Formula & Symmetry & Theory & Bulk modulus [GPa] \\
\hline
Ni3Pt8Cu & P-3m1 & r2SCAN meta-GGA & 233 \\
MoCr4C4N & P321 & r2SCAN meta-GGA & 362 \\
lanthanum pentaphosphide (LaP5) & P21/m & r2SCAN meta-GGA & 40 \\
Tl2GaCl9 & C2221 & r2SCAN meta-GGA & 6 \\
Bi6UO12 & R-3 & r2SCAN meta-GGA & 55 \\
WAl6 & Cmcm & r2SCAN meta-GGA & 105 \\
LiWO3 & P-1 & r2SCAN meta-GGA & 99 \\
ScHf2IrGeAs & Pmmn & r2SCAN meta-GGA & 132 \\
In24GeBi22Te & P4mm & r2SCAN+rVV10 & 36 \\
MoTeO6 & P21 & r2SCAN+U & 80 \\
Hf2GeSi3 & C2 & r2SCAN meta-GGA & 137 \\
CsKBi2Nb2WO12 & C2 & r2SCAN meta-GGA & 35 \\